{"compound": "Ir7Ni", "space_group": "Fm-3m, cubic", "method": "r2SCAN", "second-order elastic constant C11 [GPa]": 566, "second-order elastic constant C12 [GPa]": 244, "second-order elastic constant C44 [GPa]": 245}
{"compound": "CeFe4As12", "space_group": "Im-3", "method": "r2SCAN", "second-order elastic constant C11 [GPa]": 288, "second-order elastic constant C12 [GPa]": 45.7, "second-order elastic constant C44 [GPa]": 93.0}
{"compound": "Cr6W7", "space_group": "R-3m, rhombohedral", "method": "r2SCAN", "second-order elastic constant C11 [GPa]": 416, "second-order elastic constant C12 [GPa]": 291, "second-order elastic constant C13 [GPa]": 205, "second-order elastic constant C33 [GPa]": 480, "second-order elastic constant C44 [GPa]": 102, "second-order elastic constant C14 [GPa]": 9.4}
{"compound": "Ba2CaUO6", "space_group": "P21/c", "method": "r2SCAN", "second-order elastic constant C46 [GPa]": 2.7}